DFT results

Crystal & Theory & Remark & Result \\
\hline
MoSTe/phosphorene van der Waals heterostructure & HSE06 with r2SCAN's spin-orbit shift & - & calculated E$_g$(phosphorene) 1.55 eV; calculated E$_g$(MoSTe) 1.49 eV \\
P63/mmc InGaO3(0001) on Pbcn MgNb2O6(100) & r2SCAN+rVV10 & - & work of separation 1.07 J/m^2; shortest film–substrate distance 1.91 Å; interface dipole potential 1.87 eV \\
PtTeS/W$_{0.5}$Mo$_{0.5}$Se$_2$ van der Waals heterostructure & r2SCAN+rVV10 with HSE06 band edges & unreliable, as it has next to no gap; this method failed a lab check: barrier for holes & valence band offset (W0.5Mo0.5Se2 relative to PtTeS) 0.899 eV \\
rhombohedral Ge$_4$As$_2$Te$_7$(0001)/monoclinic V$_2$O$_5$(001) stack & r2SCAN+rVV10 & - & work of separation 0.407 J/m^2; shortest film–substrate distance 2.90 Å; interface dipole potential -2.66 eV \\